r2SCAN predicts that a substitutional chlorine impurity (Cl_O) in an amorphous oxide of Ga and Zn in the atomic ratio 5:1 (Fermi level at the conduction-band minimum, relative to ½Cl₂ and ½O₂) (remark: a learned potential made the glass; not checked against measurements) has a standard deviation over sites of the formation energy (charge +1) of 0.55 eV and a standard deviation over sites of the formation energy (charge -1) of 0.81 eV. HISS gives the In–Zn complex (In_Si–Zn_Si) in c-Si (net magnetization 1 μB (q = 0), 0 μB (q = -1)) (remark: such values missed their lab check) an emission width at 0 K (electron capture at charge 0) of 0.15 eV and an emission width at 0 K (hole capture at charge -1) of 0.05 eV. r2SCAN+rVV10 gives a 5-atom Ru cluster on monolayer MoTe2 (lowest form found, unreacted with the surface) (remark: this method missed its lab check; an atom lies within the surface; includes the cost of raising sunken adatoms to the surface; rests on an intact structure that is metastable against reacting with the surface) a binding energy per atom against isolated adatoms (positive if bound) of -0.26 eV and an energy to detach one atom as an isolated adatom of 0.12 eV. r2SCAN+rVV10 predicts that the band of the antisymmetric C-H stretch of CH3 bonded to N (mixed with the C-H stretch of CH3 bonded to N; the 2nd highest in wavenumber of 3 such; 7 modes per cell) at the reacting site after the step Hf(NMe2)4 → Hf(NMe2)3* + NMe2* on pristine AlN(101̄0) (simulation cell of 0.9 nm²) (remark: not checked against measurements; the product may have lower forms) has an infrared intensity (per cell, field normal to the surface) of 65 km/mol. r2SCAN predicts that an O atom (bonded to 2 In and 2 Ga; 3.93 Å from the defect) at an O vacancy (charge 0; the missing O was bonded to 4 In; nearest metals In at 1.8 Å, In at 2.0 Å, In at 2.4 Å, In at 2.6 Å and In at 3.3 Å) in amorphous In-Ga oxide (In:Ga = 3:1) (remark: not checked against measurements; a learned potential made the glass; it may ionize in a larger cell; with the core hole its sign may differ) has an initial-state O 1s binding-energy shift (relative to its element's mean in the defect-free film) of 0.60 eV and an initial-state O 1s binding-energy shift (relative to the same atom without the defect) of 0.07 eV. ωB97X-D3(BJ) gives the reactant complex of the gas-phase protolysis MoH2(EtCp)2 + HCl → MoH2(EtCp)Cl + EtCpH (singlet; EtCpH: 1-ethylcyclopentadiene) an entropy at 298 K and 1 bar relative to the separated reactants of -137.0 J/(mol K) and a total Hirshfeld charge on the first reactant's atoms of 0.09 e. HISS gives the Ca–Cd complex (Ca_Ga–Cd_Ga) in wurtzite GaN (N↑ − N↓ equivalent to 1 μB at q = -1 and 0 μB at q = -2, higher-lying local minimum at q = -2) (remark: the pair isn't bound at some charges; this method missed its lab check) a transition level above valence band (-1/-2) of 1.72 eV and a transition level below conduction band (-1/-2) of 2.34 eV. r2SCAN molecular dynamics predicts that one impact of a neutral 25 eV Ar atom on initially bare TiN(100), after adding 8.4 Cl per nm² (incident along the normal, aimed at a point 0.1 Å from the highest atom, which is Cl, on a line that passes 0.10 Å from Cl 2.2 Å above the top and 0.10 Å from Ti at the top, slab at 0 K) (remark: not checked against measurements; one trajectory, not a mean) has a number of the slab's bonds left broken of 0.00. G0W0@ωB97X-D3(BJ)//ωB97X-D3(BJ) predicts that gaseous CrCp(CO)(NO) (name: carbonyl(cyclopentadienyl)(nitrosyl)chromium) (remark: not checked against measurements; spin-contaminated) has a binding energy of occupied level 1 (counted from the highest, with levels of like energy grouped) of 7.4 eV, a binding energy of occupied level 2 (counted from the highest, with levels of like energy grouped) of 7.8 eV, a binding energy of occupied level 3 (counted from the highest, with levels of like energy grouped) of 8.5 eV, a binding energy of occupied level 4 (counted from the highest, with levels of like energy grouped) of 8.7 eV, a binding energy of occupied level 5 (counted from the highest, with levels of like energy grouped) of 8.9 eV and a binding energy of occupied level 6 (counted from the highest, with levels of like energy grouped) of 9.4 eV. HSE06 gives the Al–La complex (Al_Hf–La_Hf) in ordered Hf₀.₅Zr₀.₅O₂ in Pc, no. 7 (polar orthorhombic phase, Hf and Zr in alternate (001) planes, charge -1, spin 1/2, about C1 symmetry, nucleus: O with 1 Al at 2.00 Å, 1 Hf at 2.08 Å, 1 O at 2.20 Å and 1 Zr at 2.22 Å, 2.2 Å from the atom with the most spin) (remark: this charge is never the stable one) a net p spin on the atom (in its PAW sphere) of 0.302 electrons. optB88-vdW//rev-vdW-DF2 gives the reaction Ru(MeCp)2* → Ru(cyclo[C(CH2)CHCHCHCH])(MeCp)* + H* on Ru(0001) precovered with 7.5 NH per nm² (1.59 nm² cell) (remark: the same calculation in rev-vdW-DF2 missed its lab check on clean surfaces' barriers; the layer has a lower arrangement that the search missed) an activation barrier from the adsorbed reactant of 1.28 eV. r2SCAN predicts that the V_O–Cl complex in IrO₂ in P4₂/mnm, no. 136 (3 Ir and 5 O around the chlorine atom) has a shortest Cl-Ir distance of 2.15 Å, a shortest Cl-O distance of 2.56 Å and a distance of Cl from the nearest ideal O site (a vacated one) of 0.31 Å. r2SCAN-D4/SMD//B3LYP-D4 gives Sc–O bond cleavage in ScCl₂(H₂O)-OSc(OH)₂(H₂O) (a cluster model of Sc₂O₃) by H₂O₂ in aqueous solution with the reagent's O–O bond left intact (3 additional explicit waters, etchant concentration 1 mol/L, via initial coordination of the entering group to the metal) (remark: this method missed its lab check; in ωB97M-V/SMD it lies below a neighboring minimum, so is no barrier from that side; includes the metal's uptake of water; the metal may hold too few waters; forms with a further bridge, which can be much lower, were left out) a Gibbs energy of the first transition state relative to the separated reactants (Sc-O forms, 25 °C) of -80.0 kJ/mol and a Gibbs energy of the second transition state relative to the separated reactants (H transfer, 25 °C) of -106.9 kJ/mol. rev-vdW-DF2//r2SCAN+rVV10 predicts that the ligand transfer Cl* + Ga(CH3)3 → CH3* + GaCl(CH3)2, which hands CH3 to a top Hf atom (originally bonded to 4 O and 3 Cl) on chlorinated m-HfO₂(1̄11) with 9.2 Cl/nm² (cell area 1.31 nm²) (remark: r2SCAN+rVV10 missed its lab check on barriers; a lower path may exist; includes the strain of a crowded layer; the saddle may be that of another motion) has an activation barrier (from the adsorbed state) of 1.41 eV, a transition-state energy (relative to the separated reactants) of 0.99 eV and an overall barrier (largest rise from any state to a later one, desorption included) of 1.41 eV. RPBE ΔSCF on r2SCAN+rVV10 geometries predicts that an F atom (bonded to Si, and to Mo of the surface) of intact adsorbed SiMe3F on adsorbate-free Mo(110) (at a coverage of 0.89/nm²) (remark: its lab check passed, but had no case like this; at best metastable, as a reacted form is lower) has a core-level F 1s binding energy (from the Fermi level, calibrated to one measured line) of 686.45 eV. r2SCAN+rVV10 gives a surface N atom (bonded to 2 Si, and to Si of the adsorbate; 0.3 Å below the adsorbate-free surface's top heavy atom) beside reacted trisilylamine (split into H6NSi3 (on N and Si) and 3 × H (on Si)) on bare β-Si3N4(0001) (coverage 0.67 per nm²) (remark: the surface is metastable, as it has a lower form; other products may be lower) a shortest bond length N-Si of 1.75 Å, a longest bond length N-Si of 1.77 Å and a bond length N-Si (to the adsorbate) of 1.69 Å.